## monoclinic sodium copper oxide Na3Cu4O8 (C2/m), double counting: following, bands: r2scan, kelvin: 600
r2SCAN+DMFT at 600 K, paramagnetic results
Sommerfeld constant per formula unit calculated within DMFT: 36.4 mJ/(mol K²)
max. local √⟨m_z²⟩ (DMFT): 0.83 μ_B